Calculated properties

1. ZnIn2S4 in P3m1: r2SCAN+rVV10 holes' distance to the next band at their edge 0.00 eV, electrons' least distance to the next band, among the states near their edge 1.44 eV, holes' least distance to the next band, among the states near their edge 0.00 eV, mean hole mass within the layers 0.54 mₑ
2. Cl3In5Te6 in Pm: r2SCAN+rVV10 holes' distance to the next band at their edge 1.27 eV, electrons' least distance to the next band, among the states near their edge 0.26 eV, holes' least distance to the next band, among the states near their edge 1.02 eV, hole mass in the lightest direction within the layers 0.32 mₑ, ratio of the heaviest to the lightest hole mass within the layers 93.9
3. NaMn2SbS in P4mm: DFT-r2SCAN holes' distance to the next band at their edge 0.00 eV, electrons' least distance to the next band, among the states near their edge 0.00 eV, holes' least distance to the next band, among the states near their edge 0.00 eV
4. Ac2GeI2 in R-3m: r2SCAN+rVV10 holes' distance to the next band at their edge 0.20 eV, electrons' least distance to the next band, among the states near their edge 1.89 eV, holes' least distance to the next band, among the states near their edge 0.00 eV, distance from the electrons' edge to the other spin's 0.00 eV, distance from the holes' edge to the other spin's 0.00 eV, mean electron mass within the layers 0.32 mₑ
5. Ca6Ge2S5Se3 in Pm: a calculation of effective masses (r2SCAN on HSE06's structure, without spin-orbit coupling) holes' distance to the next band at their edge 0.60 eV, electrons' least distance to the next band, among the states near their edge 0.05 eV, holes' least distance to the next band, among the states near their edge 0.23 eV
6. CaYAlO4 in I4mm: DFT-r2SCAN holes' distance to the next band at their edge 0.53 eV, electrons' least distance to the next band, among the states near their edge 1.47 eV, holes' least distance to the next band, among the states near their edge 0.10 eV, distance from the electrons' edge to the other spin's 0.00 eV, distance from the holes' edge to the other spin's 0.00 eV
7. AsClGa2Se in Pmn21: DFT-r2SCAN holes' distance to the next band at their edge 0.55 eV, electrons' least distance to the next band, among the states near their edge 0.58 eV, holes' least distance to the next band, among the states near their edge 0.30 eV, mean electron mass within the layers in r2SCAN 0.19 mₑ
8. As2Mn2Zn in Cm: DFT-r2SCAN holes' distance to the next band at their edge 1.22 eV, electrons' least distance to the next band, among the states near their edge 0.22 eV, holes' least distance to the next band, among the states near their edge 0.51 eV